Calculated properties

Within HSE06 on r²SCAN geometries, a Ga atom (with a share of the trapped electrons; neighbours O at 1.88, 1.89 and 1.91 Å; nearest metal In at 2.79 Å; 3.29 Å from the defect) at interstitial H (charge -1; as a hydroxyl; nearest metals Ga at 2.6 Å, Zn at 2.6 Å, Zn at 2.8 Å, In at 2.9 Å and In at 3.1 Å) in non-crystalline InGaZnO4 (remark: such values missed their lab check; a learned potential made the glass; metals trap two of the electrons, and in HSE06 such forms are almost never as stable as charge +1) is found to have a quadrupole coupling C_Q of ⁷¹Ga of -18.3 MHz and a field-gradient asymmetry η of 0.69.